Simulation summary

At the r2SCAN+rVV10 level, an F atom (in F5Mo; bonded to Mo; F-Mo 1.90 Å; one of 4 alike) of the adsorbed product of the step N-H* + MoF6 → N-MoF5* + HF on β-Si3N4 (0001) facet functionalized with NH2 at 6.0/nm² and NH at 6.0/nm² (0.67 nm⁻² coverage) (remark: the product may have lower forms) shows a height above the adsorbate-free surface's top heavy atom of 1.5 Å.

At the r2SCAN with HSE06 band edges level, substitutional Mn on the Sn site in cassiterite (tin dioxide) (growth conditions chosen to minimise the dopant's formation energy, chemical potentials of -4.02 eV (Mn) and -3.41 eV (Sn) referenced to the elements) (remark: not checked against measurements) shows a formation energy with Fermi level at valence band top (charge 0) of 0.66 eV, a formation energy with Fermi level at valence band top (charge -1) of 3.70 eV and a formation energy with Fermi level in mid gap of 0.66 eV.

According to DFT (r2SCAN), an O atom (bonded to 1 In, 2 Ga and 1 Zn; to 2 Ga and 1 Zn without the defect; 3.39 Å from the defect) at interstitial H (charge +1; as a hydroxyl; nearest metals Ga at 2.3 Å, Ga at 2.4 Å, Zn at 2.6 Å, Zn at 2.6 Å and Ga at 2.9 Å) in InGaZnO4 in the amorphous state (remark: such values missed their lab check; a learned potential made the glass) has a quadrupole coupling C_Q of ¹⁷O of 2.87 MHz and a field-gradient asymmetry η of 0.65.

At the r2SCAN+rVV10//rev-vdW-DF2 level, the reaction 37/2 Mo(s) + Mo(C6H6)(CO)3(g) → 9 Mo2C(s) + 3/2 MoO2(s) + 3 H2(g) (remark: this method missed its lab check, putting depositions too far uphill) shows an electronic reaction energy of -9.84 eV, a reaction free energy with each gas at 1 bar (200 °C) of -11.17 eV, a reaction free energy with each gas at 1 bar (300 °C) of -11.25 eV and a reaction free energy with each gas at 1 bar (400 °C) of -11.35 eV.